Simulation summary

1. rhombohedral Ba3 Cs3 K1 Sn4 Te17 Zn4 (R3m): r²SCAN+rVV10 calculated bandgap energy 0.73 eV
2. hexagonal Hf3 V1 (P63/mmc): GGA-PBEsol compression modulus 116 GPa